Computed values

Calculations on an In atom (bonded to 6 O; 3.10 Å from the defect) at interstitial H (charge -1; as H on metal; nearest metals In at 1.9 Å, Zn at 2.1 Å, Ga at 2.1 Å, Zn at 2.3 Å and In at 3.1 Å) in amorphous-phase InGaZnO₄ with DFT (r2SCAN) (remark: not checked against measurements; a learned potential made the glass; usually not the lowest form at this charge; without the cell's charged background, about 0.2 eV higher per unit of positive charge; with the core hole its sign may differ) yield an initial-state In 1s binding-energy shift (relative to its element's mean in the defect-free film) of 0.20 eV and an initial-state In 1s binding-energy shift (relative to the same atom without the defect) of -0.03 eV.